With RPBE//rev-vdW-DF2, we obtain for Ru(EtCp)(dmpd) adsorbed on Ru(0001) precovered with 7.5 NH per nm² (1.59 nm² cell, dmpd: 2,4-dimethylpentadienyl) (remark: the same calculation in rev-vdW-DF2 missed its lab check on clean surfaces) an adsorption energy ΔE_ads (exothermic negative) of 0.60 eV.
Calculations on Sn(NMe2)4 adsorbed on amorphous InGaZnO4 with 6.9 OH per nm² (adsorbed without dissociation, 0.86/nm²) with ωB97M-V//r2SCAN+rVV10 (remark: not checked against measurements; one small patch, and a learned potential made the glass; the surface is metastable, as it has a lower form; at best metastable, as a reacted form is lower in r2SCAN+rVV10) yield an adsorbate binding energy Eb (more negative = stronger binding) of -2.41 eV.